{"compound": "SbO2(OH)", "space_group": "Fdd2", "method": "r2SCAN", "crystallographic density Dx [g/cc]": 4.05, "energy above the lowest-energy combination of other phases [meV/atom]": 25, "cohesive energy per atom [eV per atom]": 3.96}